At the r2SCAN meta-GGA level, a Zn atom (bonded to 5 O; 2.40 Å from the defect) at interstitial H (charge -1; as a hydroxyl; nearest metals Zn at 2.4 Å, Zn at 2.5 Å, Ga at 2.5 Å, Ga at 2.5 Å and In at 2.8 Å) in amorphous InGaZnO4 (remark: not checked against measurements; a learned potential made the glass; metals trap two of the electrons, and in HSE06 such forms are almost never as stable as charge +1; without the cell's charged background, about 0.2 eV higher per unit of positive charge; with the core hole its sign may differ) shows a Zn 1s binding energy shift in the initial-state approximation, relative to the Zn mean in the pristine film of -0.52 eV and a Zn 1s BE shift (initial state only, same atom, defective minus pristine) of 0.02 eV.